InBPAs (P3m1), -0.8% biaxial strain in the (10-10) plane
functional: r²SCAN
remark: doubtful: the gap is so narrow that the bands may be crossed or inverted
calculated lowest direct band-gap energy E_dir: 0.244 eV

In3P2As (Imm2, No. 44)
functional: GW (G0W0@PBE)
calculated lowest direct band-gap energy E_dir: 0.810 eV

KNO2 (Cm, No. 8)
functional: GW (G0W0@PBE)
calculated lowest direct band-gap energy E_dir: 6.987 eV

PdPtTe4O10 (P-1, No. 2)
functional: HSE06@PBE
calculated lowest direct band-gap energy E_dir: 1.952 eV

Ga2Al2P3As (Amm2), +2.4% uniaxial strain along [010]
functional: HSE06@PBE
calculated lowest direct band-gap energy E_dir: 2.065 eV

GeSb2S4 (R3m, No. 160)
functional: rev-vdW-DF2
calculated lowest direct band-gap energy E_dir: 0.207 eV

ScBiSb2S6, 2D slab
functional: HSE
calculated lowest direct band-gap energy E_dir: 2.207 eV

Mg3ZnO4 (Pm-3m)
functional: HSE06@PBE
calculated lowest direct band-gap energy E_dir: 4.872 eV

zincblende ZnTe
functional: GGA-PBE
calculated lowest direct band-gap energy E_dir: 1.115 eV
expt.: band gap 2.26 eV (298 K)

Ge2Sc2Te5 (P-3m1)
functional: HSE
calculated lowest direct band-gap energy E_dir: 1.064 eV

ordered Mg0.6Zn0.4O (R-3m, No. 166)
functional: r²SCAN
calculated lowest direct band-gap energy E_dir: 3.385 eV

Ba2ZrTiO6 (P4/mmm), at 12 GPa
functional: HSE03
calculated lowest direct band-gap energy E_dir: 3.793 eV